Computed values

Calculations on monoclinic KHgS (space group C2/m, No. 12) with r2SCAN+rVV10 yield a mean electron effective mass of 0.36 electron masses.